Simulation summary

| crystal | symmetry | case | functional | remark | result |
|---|---|---|---|---|---|
| tetragonal MoCr3Rh4(100) | I4/mmm | 3.7 Å film | LDA | not the ground state | calculated electronic band gap 0.00 eV |
| orthorhombic ordered W0.375Mo0.625 | Pmm2 | Nb substitutional on Mo (NbMo) (site 3 of 5), 1 in 20 | r2SCAN+D3(BJ)-ATM+SOC | doubtful: it includes the strain energy of another functional's geometry | ΔE_sub -0.37 eV |
| SrZn2GeSi | I4mm | - | r2SCAN | - | atomic volume 19.6 Å³/atom |
| MoO3-II | P21/m | P substituting for Mo, 6.25% P | HSE06 | - | calculated HOMO-LUMO gap 2.266 eV; cell spin magnetic moment 1 μB; maximum atom-resolved spin moment 0.646 μB |
| hexagonal BaCdOSe | P63mc | In substitutional on Cd (InCd), 1 in 8 | vdW-DF2 | doubtful | cell spin magnetic moment 0.000 μB; maximum atom-resolved spin moment 0.000 μB |
| inverse Heusler Mn2CoGe | F-43m | Zn substitutional on Mn (ZnMn) (next to 4 Ge and 4 Mn), 1 in 16 | PBEsol | doubtful | ΔE_sub 1.08 eV |
| monoclinic ordered W0.5Mo0.5STe | Pm | neutral S-on-Te antisite defect (STe) (site 4 of 4), 24-atom cell | HSE06 | - | calculated largest energy gap near the Fermi level 1.021 eV; calculated HOMO-LUMO gap 1.021 eV |
| monoclinic Sr2Pt2Al3(001) | C2/m | 6.5 Å film | LDA | doubtful: it includes the strain energy of another functional's geometry | surface energy γ 1.36 J/m^2 |
| tetragonal LaSnSe | I4/mmm | neutral Sn-on-Se antisite defect (SnSe), 30-atom cell | PBEsol | - | density of states within about 0.4 eV of the Fermi energy 0.380 states/eV per atom |
| trigonal CoAgAl3 | P3m1 | - | optB86b-vdW | - | density of states within about 0.4 eV of the Fermi energy 0.309 states/eV per atom |
| monoclinic Sn2GeS2Se4 | C2/m | sheet, 2 layers | r2SCAN+D3(BJ)-ATM | - | electron affinity (EA) 5.51 eV |
| In3AlAs3Sb | Pmm2 | neutral Al-on-Sb antisite, 32-atom cell | BEEF-vdW | doubtful: the moment doesn't fit the electron count, so bands are partly filled on this k-mesh | cell spin magnetic moment 0.912 μB; maximum atom-resolved spin moment 0.067 μB |
| V11Ru | C2/m | Mn substituting for V (site 1 of 5), 1 in 22 | r2SCAN | - | density of states within about 0.4 eV of the Fermi energy 1.192 states/eV per atom |
| rhombohedral LiCuRuBr6 | R3 | - | HSE06 | doubtful: it includes the strain energy of another functional's geometry | ΔH_mix relative to Li2RuBr6 (R-3) and Cu2RuBr6 (R-3) -6.985 meV/atom |
| tetragonal VFe2Pt3 | P4/mmm | - | PBEsol | - | density of states within about 0.4 eV of the Fermi energy 0.824 states/eV per atom; spin polarisation near the Fermi level -15.80 %; maximum atom-resolved spin moment 2.822 μB |
| awaruite (Ni3Fe) | - | - | PBEsol+DMFT | - | maximum PM-phase persistent d-shell moment 2.527 μB; largest instantaneous d-electron local moment 2.750 μB |
| Nb3VO10 | Pm | - | rVV10 | - | directional harmonic mean hole mass ⟨1/mh*⟩⁻¹ 2.181 m0; maximum zone-centre phonon frequency ω_max of the modelled cell 941.0 cm⁻¹ |
| cubic MgYPt2 | Fm-3m | - | LDA | - | density of states within about 0.2 eV of the Fermi energy 0.477 states/eV per atom; avg. Fermi velocity vF 7.555 10⁵ m/s |
| tetragonal Hf4ZrCu | P4/mmm | Ti substitutional on Zr (TiZr), 1 in 4 | PET-OMat-S (machine-learned potential) | - | ΔE_sub 0.21 eV |
| orthorhombic InGaAlP3(110) | Cmc21 | 7.7 Å film | HISS | - | electron affinity (EA) 3.48 eV |
| monoclinic Pd2InSb | P21/c | - | OFR2 | doubtful: it includes the strain energy of another functional's geometry | enthalpy of formation -0.49 eV atom⁻¹ |
| Rb2ReBr6 | Fm-3m | (110) surface, 11.1 Å film | PBEsol | not the ground state | magnetic moment 0.33 Bohr magnetons per atom |
| monoclinic Ca3Mg2Al7(100) | C2/m | 4.6 Å film | LDA | doubtful: it includes the strain energy of another functional's geometry | surface energy γ 0.96 J/m^2 |
| rhombohedral cadmium chloride | R-3m | - | PBEsol+D3(BJ) | doubtful | directional harmonic mean hole mass ⟨1/mh*⟩⁻¹ 1.293 m0 |